With PBEsol on HSE06 geometries, we obtain for Br on O's site in bixbyite In2O3 (space group Ia-3) (charge +2, spin 1/2, about C1 symmetry, nucleus: In with 4 O at 2.05 to 2.13 Å and 1 Br at 2.48 Å, 2.54 Å from the atom with the most spin) an indium-115 quadrupole coupling constant eQV_zz/h of 339 MHz and a spin-up minus spin-down electron count in the atom's Voronoi cell of 0.000 electrons.